Calculated properties

Q: What does HSE06 ΔSCF on r2SCAN+rVV10 geometries give for a surface Hf atom (bonded to 5 O and 2 F, and to F of the adsorbate; 1.3 Å below the adsorbate-free surface's top heavy atom) beside reacted NF3 (split into NO (with O from the slab, with no bond to the surface) and 3 × F (on Hf)) on fluorinated (001) surface of monoclinic HfO2 with a bridging F coverage of 7.6 nm⁻² (adsorption density 0.95 nm⁻²) (remark: its lab check passed, but had no case like this; one of several forms of this termination; the surface is metastable, as it has a lower form; its calibration, in a metal, may not carry over; other products may be lower; less sure for a transition metal in a compound)?
A: The binding energy Eb of the hafnium 4f7/2 level with respect to the vacuum level of the surface without adsorbates (calibrated to one measured line) is 23.06 eV.